DFT results

MnPd9Sn2 (space group P4/mmm) by r2SCAN meta-GGA → cell volume per atom 15.7 A^3/atom